First-principles data

| compound | case | functional | remark | result |
|---|---|---|---|---|
| gaseous RuH2Cl2⁺ | quartet, rearranged, cation of: dichlorodihydridoruthenium | r2SCAN-D4//ωB97X-D3(BJ) | - | relative electronic energy of the doublet state (quartet = 0) 0.65 eV |
| gas-phase dissociative ionization e⁻ + ZnMeF → ZnF + CH3⁺ + 2 e⁻ | - | r2SCAN-D4//ωB97X-D3(BJ) | not checked against measurements | minimum energy thermochemically required for the reaction at 0 K 13.22 eV |